First-principles data

We ran DFT (LDA) on a (1 0 0) slab of CoNi$_2$Pt$_3$ (C2/m) (12.9 Å slab) and found that its work function φ is 5.43 eV. When As$_2$GeSc$_4$Se (P2/m) is calculated with hybrid DFT (HSE06), the mean density of states in a window of roughly ±0.4 eV centred on E$_F$ is 0.142 states/eV per atom. We ran SevenNet-l3i5 (machine-learned potential) on the (110) surface of Ti5In4Al (P4/mmm) (8.3 Å film) and found that its surface energy per unit area is 1.13 J m-2. We ran DFT (r2SCAN) on substitutional Cd on the In site (Cd$_{In}$) (next to 4 Ag, 2 Au and 3 In) in Ag$_4$Au$_3$In$_5$ (Cm) (1 out of 15) and found that its mean density of states in a window of roughly ±0.4 eV centred on E$_F$ is 0.263 states/eV per atom. When a (1 0 0) slab of Ge$_2$OSc$_4$ (I4/mmm) (4.1 Å slab) is calculated with hybrid DFT (HSE06), the theoretical energy gap is 0.00 eV. When a neutral Sb vacancy defect (Vac$_{Sb}$) (8-fold site) in La$_3$Sb$_5$Zr (P6$_3$/mcm) (relative to the pure elements, supercell of 36 atoms) is calculated with DFT (r2SCAN), the E$_{form}$ is 1.43 eV. When AlCuNi$_6$ (P4/mmm) is calculated with hybrid DFT (HSE06), the total magnetic moment per atom is 0.41 μ_B/atom. Experiment gives Ga0.5In0.5As (alloy) a band gap of 0.8 eV (polycrystal, 100 K, direct, n = 5e16 to 2.5e18 cm-3, photoconductivity). We ran DFT (r2SCAN) on As$_2$GaIn (I$\bar{4}$2m) and found that its theoretical widest DOS gap near the Fermi level E$_F$ is 0.387 eV and its theoretical energy of the lowest unoccupied state relative to the highest occupied state is 0.387 eV. When a slab cut parallel to the (110) plane of ErZn (thickness ≈ 7 Å, Lu substituted for the outermost Er) is calculated with DFT (r2SCAN) (remark: doubtful), the work function φ is 3.89 eV. When a neutral Sn vacancy defect (Vac$_{Sn}$) (next to 1 C) in CGe$_5$Si$_3$Sn$_3$ (Cm) (supercell size: 36 atoms) is calculated with DFT (r2SCAN), the largest displacement of a host atom is 0.622 Å. We ran hybrid DFT (HSE06) on a neutral Pd vacancy defect (Vac$_{Pd}$) in PdSn$_2$ (Fm$\bar{3}$m) (tin-rich, 24 atoms/cell) (remark: doubtful: it includes the strain energy of another functional's geometry) and found that its E$_{form}$ is 0.61 eV. We ran DFT (r2SCAN) on substitutional Sn on the As site (Sn$_{As}$) in AsIn$_4$NP$_2$ (Pm) (1 out of 4) and found that its substitution energy is 1.81 eV. We ran DFT-PBEsol on C$_2$TiW (P31m) and found that its lowest zone-centre optic mode frequency (negative when imaginary) is 100.9 cm^-1. When C$_8$N$_4$H$_{24}$BrCl (P2$_1$) is calculated with DFT (r2SCAN) (remark: doubtful), the direction-averaged hole mass m$_h$ (harmonic mean) is 3.866 m₀. When B$_2$BaBe$_2$F$_2$O$_6$Zn (P$\bar{3}$) is calculated with DFT-PBEsol, the Voigt–Reuss–Hill shear modulus is 62.80 GPa, the Young's modulus (Voigt–Reuss–Hill average) is 157.1 GPa, the C11 is 308.6 GPa and the C12 is 101.4 GPa. We ran DFT (r2SCAN) on substitutional Ni on the Rh site (Ni$_{Rh}$) in MnPt$_6$Rh (I4/mmm) (1 out of 4) and found that its mean density of states in a window of roughly ±0.4 eV centred on E$_F$ is 1.005 states/eV per atom, its spin polarization near the Fermi level is -5.11 %, its cell spin magnetic moment is 4.516 Bohr magnetons and its largest single-site spin moment (m$_{max}$) is 4.115 Bohr magnetons. We ran hybrid DFT (HSE06) on a (11$\bar{2}$0) slab of Fe$_5$Si (P$\bar{3}$m1) (7.9 Å slab) (remark: doubtful) and found that its work function φ is 4.66 eV. When a neutral Sn vacancy defect (Vac$_{Sn}$) (site 1 of 2) in FeMgO$_6$Sn$_2$ (R3) (supercell size: 40 atoms) is calculated with r²SCAN+rVV10, the mean density of states in a window of roughly ±0.4 eV centred on E$_F$ is 0.002 states/eV per atom, the cell spin magnetic moment is 20 Bohr magnetons and the largest single-site spin moment (m$_{max}$) is 4.038 Bohr magnetons. We ran DFT (r2SCAN) on Hg$_4$MgSSe$_2$Te$_2$ (Pm) and found that its average distance from Se to its 4 nearest neighbors is 2.674 Å and its average distance from Te to its 4 nearest neighbors is 2.801 Å. When the (100) surface of CaAuCuGe2 (I-4m2) (4.2 Å film) is calculated with DFT (r2SCAN) (remark: doubtful), the mean density of states in a window of roughly ±0.2 eV centred on E$_F$ is 0.381 states/eV per atom. We ran optB88-vdW on a neutral Sc vacancy (8-fold site) in MgSc4PtCu2 (R-3m) (32-atom cell, from the pure elements) (remark: doubtful: it includes the strain energy of another functional's geometry) and found that its E$_{form}$ is 1.46 eV. We ran DFT (r2SCAN) on W substituting for Si (site 2 of 3) in open-framework Si (Si24) (Cmcm) (1 in 36) and found that its substitution energy is 3.69 eV. When the (10-10) surface of IrPt2 (P-3m1) (12.0 Å film) is calculated with DFT (r2SCAN), the work function φ is 5.50 eV. We ran r²SCAN+rVV10 on a neutral Mo vacancy (site 3 of 3) in WMo3S2Te6 (Cm) (24-atom cell, from the pure elements) and found that its E$_{form}$ is 3.25 eV.